First-principles data

We ran PBEsol on a sheet of ZrBrCl and found that its a-axis lattice constant is 3.352 Å, its b-axis lattice constant is 6.272 Å and its out-of-plane distance between the outermost atoms is 3.744 Å.
We ran HSE06 on neutral interstitial copper (Cu(i)) in NaRa2O6At (space group Fm-3m) (30-atom supercell, referenced to the pure elements) (remark: doubtful: it includes the strain energy of another functional's geometry) and found that its formation energy E_f is 3.04 eV.
We ran PBEsol on Mn4VPtC2 (space group Immm) and found that its density of states N(E) averaged over approximately E_F ± 0.4 eV is 0.992 states/eV per atom, its Voigt–Reuss–Hill shear modulus is 169.6 GPa, its polycrystalline Young's modulus (Hill) is 432.0 GPa, its Poisson's ratio (Voigt–Reuss–Hill average) is 0.274, its isotropic aggregate V_P is 7.277 km/s and its transverse sound velocity v_t of the polycrystalline aggregate is 4.061 km/s.
When IrRhZnGa (space group F-43m) is calculated with PBEsol, the mean atomic volume is 13.3 A^3/atom.
When substitutional copper on the silver site (CuAg) in AgNCO (space group Cmcm) (doped with 12.5% copper) is calculated with HSE06+D3, the a-axis lattice constant is 4.000 Å, the b-axis lattice constant is 10.74 Å, the length of lattice vector c is 5.799 Å, the average of the 2 shortest interatomic distances from the doping site is 1.905 Å and the relative variation of the volume per atom is -2.096 %.
We ran HSE06 on substitutional tin on the antimony site (SnSb) (site 3 of 5) in Ga4Al2AsSb5 (space group P3m1) (1 out of 20) (remark: doubtful) and found that its total spin moment per cell is 0.000 μB and its largest atomic spin magnetic moment is 0.000 μB.
When YSc3Pt4Ag4 (space group Cm) is calculated with HSE12+SOC, the calculated electronic band gap is 0.00 eV.
When KNa2Ga3Te6 (space group C2/m) is calculated with WC, the E_form is -0.49 eV atom⁻¹.
When the (010) surface of Mg2GaGe (space group P21/m) (slab thickness = 6.0 Å) is calculated with HSE06, the work function Φ is 4.08 eV.
We ran r2SCAN on substitutional rubidium on the cesium site (RbCs) in Cs2MoCl4Br2 (space group I4/mmm) (1 out of 8) and found that its total spin moment per cell is 8 μB and its largest atomic spin magnetic moment is 1.502 μB.
When lisiguangite (CuPtBiS3) is calculated with optB88-vdW, the calculated largest energy gap near the Fermi level is 0.550 eV and the calculated HOMO-LUMO gap is 0.550 eV.
We ran r2SCAN on the (10-10) surface of Yb3AuIn3Ge2 (space group P-62m) (12.6 Å film) and found that its work function Φ is 3.25 eV.
We ran PBEsol on Ba2Zn2SeS3 (space group Pm) and found that its elastic Debye temperature θ_D is 205.8 K.
We ran LDA on K2SrCdBi2 (space group P-4m2) and found that its incompressibility is 24 GPa.
We ran PBEsol+DMFT on TiGa13Al2As16 (space group R3) and found that its largest long-lived d-shell local moment in the paramagnetic state is 0.813 μB and its maximum equal-time d-shell moment is 1.629 μB.
We ran HISS on a two-dimensional structure of Hf3Ti2S10 (space group C2/m) (2L) and found that its calculated electronic band gap is 1.72 eV.
We ran SCAN on substitutional germanium on the carbon site (GeC) (next to 3 Nb and 1 Si) in ZrNb2Si2C5 (space group P3m1) (1 out of 20) and found that its density of states N(E) averaged over approximately E_F ± 0.4 eV is 0.249 states/eV per atom.
When TaTi3Si4 (space group Cmc21) is calculated with PBEsol, the mean atomic volume is 14.6 A^3/atom.
We ran PBEsol on substitutional lead on the sodium site (PbNa) (site 1 of 2) in Na2InRhO4 (space group P2/m) (1 out of 8) and found that its substitution energy is 3.05 eV.
We ran HSE06 on Ag2SiS3 (space group Cmc21) and found that its a-axis lattice constant is 11.76 Å, its b-axis lattice constant is 7.035 Å, its length of lattice vector c is 6.288 Å, its calculated density is 4.341 g/cc, its average nearest-neighbor distance ⟨d_NN⟩ is 2.250 Å and its shortest interatomic distance is 2.081 Å. Experimentally, Ag2SiS3 (monoclinic, P21/c) has a density of 4.3988 g/cm³ (calculated from X-ray cell).
When CrNi7 (space group P4/mmm) is calculated with PBEsol, the density of states N(E) averaged over approximately E_F ± 0.4 eV is 1.605 states/eV per atom, the spin polarisation in the vicinity of the Fermi level is -22.60 % and the largest atomic spin magnetic moment is 0.750 μB.
When Mo6SbAs (space group Pm-3) is calculated with HSE12s, the density of states N(E) averaged over approximately E_F ± 0.4 eV is 0.458 states/eV per atom.
When MgPb3Te2SSe (space group P1) is calculated with HSE06 (remark: doubtful: it includes the strain energy of another functional's geometry), the MgPb3S3Se–MgPb3Te3Se mixing energy (Cm endmembers as reference) is 29.03 meV/atom.
When substitutional strontium on the lanthanum site (SrLa) in double perovskite MgLa2ZrO6 (1 out of 8) is calculated with r2SCAN, the total spin moment per cell is 1 μB and the largest atomic spin magnetic moment is 0.066 μB.